DFT results

According to HSE06, monoclinic Bi₁₆Ti₁₄RuWO₅₆ [C2] has a bandgap calculated with spin–orbit coupling (SOC) of 1.15 eV.
At the r2SCANh level, orthorhombic Sr₈Ag₇Cu(AsO₄)₈ [Cmm2] shows a bandgap calculated with spin–orbit coupling (SOC) of 1.84 eV, a theoretical density of 5.20 g/cc and a signed distance to the hull of all other phases (positive above) of 48 meV/atom.